DFT results

According to AM05, a (100) slab of Ga$_4$NPAs$_2$ (I$\bar{4}$2m) (13.3 Å thick layer) (remark: doubtful: it includes the strain energy of another functional's geometry) has a surface energy of 1.15 J m⁻².